Simulation summary

| Formula | Symmetry | Theory | Result | lab value |
|---|---|---|---|---|
| TlAg₂TcCl₈ | P1̄ | r2SCAN+rVV10 shifted to the HSE06 gap | index of refraction at 589 nm for light polarized 16° from the c-axis 2.22; refractive index at 589 nm for light polarized at 38° to b 2.12; refractive index for 589 nm light polarised at an angle of 11° to the a-axis 2.62 | - |
| NdMg3 | Fm-3m | DFT-r2SCAN | shear modulus 30.1 GPa; Young's modulus 72.4 GPa; Poisson coefficient 0.20; ρ_calc 3.56 g/cc; incompressibility K 40.7 GPa; Ranganathan–Ostoja-Starzewski anisotropy index 1.0 | - |
| thallium tetrafluoroaluminate (TlAlF₄) | C2/c | DFT-r2SCAN | me* 0.85 mₑ | - |
| hexagonal chlorapatite Ca₅(PO₄)₃Cl | - | DFT-r2SCAN | shear modulus 43.5 GPa; Young's modulus 110 GPa; Poisson coefficient 0.27; ρ_calc 3.17 g/cc; incompressibility K 74.1 GPa; Ranganathan–Ostoja-Starzewski anisotropy index 0.26 | density = 3.185 g/cm³ (chlorapatite, from X-ray cell); Ca5(PO4)3Cl (apatite): Young's modulus = 94.3 GPa (powder, synthetic, isotropic compact, extrapolated from high pressure to full density, ultrasonic wave propagation); Ca5(PO4)3Cl (chlorapatite): shear modulus = 37.1 GPa (synthetic, ultrasonic), Poisson's ratio = 0.27 (synthetic, ultrasonic), bulk modulus = 93 GPa |